hydroxylated α-Al2O3(0001) (15.3 bridging OH/nm²), N atom (in C8H17Cu2N2; bonded to 2 C and Cu; one of 2 alike) of the adsorbed product of the step O-H* + [Cu(iPr-amd)]2 → O-Cu2(iPr-amd)* + HiPr-amd (iPr-amd = N,N'-diisopropylacetamidinato), coverage 0.73 × 10¹⁴ cm⁻²
functional: r2SCAN+rVV10
remark: the product may have lower forms
shortest bond length N-C: 1.33 Å
longest bond length N-C: 1.46 Å
bond length N-Cu: 1.85 Å
height above the adsorbate-free surface's top heavy atom: 3.6 Å

B2H6 on rutile TiO2(110) with a chlorinated surface of 2.6 terminal and 2.6 bridging Cl per nm², adsorbed as the whole molecule, 0.87 per square nanometre
functional: r2SCAN+rVV10
remark: at best metastable, as a reacted form is lower in r2SCAN+rVV10
deformation energy of the surface: 0.05 eV
deformation energy of the adsorbate: 0.02 eV
interaction energy of the deformed adsorbate and surface: -0.74 eV
nonlocal dispersion term of the adsorption energy: -0.31 eV